- cubic Ho$_{3}$Co$_{3}$GaGe$_{8}$ (Pm-3m, #221): GGA-PBE length of lattice vector a 6.338 Å
- orthorhombic W$_{2}$MoO$_{9}$ (Cmmm, #65), (100) in-plane biaxial strain of +3%: GGA-PBE theoretical band gap 0.22 eV
- tetragonal HfTaNbN$_{3}$ (I4mm, #107): PET-OMat-S (machine-learned potential) volume per atom 11.3 Å^3/atom
- cubic Ru$_{3}$Sb (Pm-3m, #221): GGA-PBE volume per atom 15.4 Å^3/atom
- tetragonal HfWO$_{4}$ (P4/mmm, #123), (110) in-plane biaxial strain of +2%: GGA-PBEsol DOS within ~0.2 eV of E$_{F}$ 0.779 states/eV per atom, E$_{strained}$ − E$_{unstrained}$ 13.94 meV/atom, mean in-plane stress σ$_{∥}$ (positive = tensile) 10.90 GPa
- rhombohedral BeMg$_{3}$Hg$_{3}$S$_{7}$ (R3m, #160): GGA-PBE volume per atom 23.9 Å^3/atom
- cubic AuIn$_{2}$ (Fm-3m, #225): r2SCAN+D3(BJ) bulk modulus B 75 GPa
- orthorhombic In$_{2}$PAs (Pmn2$_{1}$, #31): PBE+D3(BJ) volume per atom 27.3 Å^3/atom
- monoclinic K$_{6}$TaNbSe$_{16}$ (C2, #5), (001) in-plane biaxial strain of +1%: GGA-PBE longest Nb bond length in the first coordination shell 2.682 Å, ε$_{⊥}$ (normal to the (001) plane) -1.092 %
- trigonal ZrTi$_{2}$N$_{3}$ (P-3m1, #164): GGA-PBEsol length of lattice vector a 3.063 Å, cell length c 7.491 Å, mass per unit volume 6.248 g/cm3, mean nearest-neighbour distance 2.146 Å, shortest bond length from Zr to its first coordination sphere 2.241 Å, longest Zr bond length in the first coordination shell 2.241 Å
- tetragonal Cu$_{2}$InGaSe$_{4}$ (I-4, #82): HSE theoretical E$_{g}$^dir 1.076 eV
- orthorhombic Ru$_{3}$Pd$_{2}$Ge$_{2}$Si$_{3}$ (Cmmm, #65): GGA-PBEsol lowest zone-center optical phonon frequency (negative if imaginary) 23.36 cm⁻¹
- triclinic KV$_{8}$O$_{13}$ (P1, #1): r²SCAN largest local spin magnetic moment μ$_{spin}$ 1.810 μ_B
- LaYO3 (P-3m1): GGA-PBEsol volume per atom 14.6 Å^3/atom
- rhombohedral MgCaO$_{2}$ (R-3m, #166), (11-20) in-plane biaxial strain of -2%: GGA-PBEsol (remark: doubtful) m$_{e}$* 0.67 m_e
- trigonal SrSb$_{2}$O$_{6}$ (P-31m, #162), in the SrBi$_{2}$O$_{6}$ lattice: GGA-PBEsol hole effective mass (harmonic mean over directions) 3.720 m_e
- trigonal CdHgPCl (P3m1, #156): GGA-PBE length of lattice vector a 4.390 Å, cell length c 7.096 Å, mass per unit volume 5.319 g/cm3, mean nearest-neighbour distance 2.569 Å
- rhombohedral SbTe$_{3}$ (R3m, #160): PBE+D3 volume per atom 31.8 Å^3/atom
- cubic MnPdNiIn (F-43m, #216): GGA-PBE magnetization M 1.05 μB/atom
- rock-salt TiN (Fm-3m, #225): r²SCAN DOS within ~0.2 eV of E$_{F}$ 0.406 states/eV per atom, mean magnitude of the group velocity on the Fermi surface 7.320 10⁵ m/s, Voigt–Reuss–Hill shear modulus 200.3 GPa, modulus of elasticity (Hill average) 490.7 GPa, C11 616.5 GPa, C12 137.3 GPa [lab value: shear modulus = 192 GPa (cubic), Young's modulus = 340 GPa, C11 = 625 GPa (cubic), C12 = 165 GPa (cubic)]
- trigonal Zn$_{2}$SSe (P3m1, #156): GGA-PBE (remark: without LO-TO splitting) highest Γ-point phonon frequency 287 cm⁻¹
- hexagonal Zn$_{3}$AlPAs$_{2}$ (P-6m2, #187): PET-OMAD-S (machine-learned potential) formation energy from the elements -0.03 eV atom⁻¹
- rutile-type ZrO2 (P42/mnm): GGA-PBEsol energy per atom referenced to the P21/c structure 77.07 meV/atom
- trigonal HgMnS$_{2}$ (P3m1, #156): GGA-PBE (remark: not the ground state; without LO-TO splitting) highest Γ-point phonon frequency 282 cm⁻¹
- orthorhombic NaLiCrO$_{4}$ (Cmcm, #63): GGA-PBEsol m$_{e}$* 5.49 m_e
- hexagonal ZrBeSi (P6$_{3}$/mmc, #194), (11-20) in-plane biaxial strain of -3%: GGA-PBEsol length of lattice vector a 3.642 Å, cell length c 6.938 Å, mass per unit volume 5.237 g/cm3, mean nearest-neighbour distance 2.299 Å, shortest bond length from Zr to its first coordination sphere 2.686 Å, longest Zr bond length in the first coordination shell 2.772 Å [lab value: unstrained ZrBeSi (filled NiAs type, P63/mmc): a = 3.71, c = 7.19 Å (X-ray diffraction), density = 4.95 g/cm³ (X-ray diffraction)]
- orthorhombic Ba$_{2}$Ta$_{2}$O$_{7}$ (Imma, #74), (010) in-plane biaxial strain of +1.5%: r²SCAN volume per atom 15.1 Å^3/atom
- monoclinic CoPt$_{3}$Ni$_{4}$Si$_{8}$ (Cm, #8), under uniaxial strain of -1% in the [001] direction: GGA-PBEsol volume per atom 12.9 Å^3/atom
- SbNbO4 (Cmmm): GGA-PBE (remark: doubtful: it includes the strain energy of another functional's geometry) formation energy from the elements -1.91 eV atom⁻¹
- Pb2ZrTiO6 (P4mm): GGA-PBEsol volume per atom 13.5 Å^3/atom
- orthorhombic Ge$_{2}$SeTe (Pmn2$_{1}$, #31): rev-vdW-DF2 volume per atom 25.8 Å^3/atom
- tetragonal WIrO$_{6}$ (P4/mmm, #123): PET-MAD-S 1.6 (machine-learned potential) (remark: without LO-TO splitting) highest Γ-point phonon frequency 980 cm⁻¹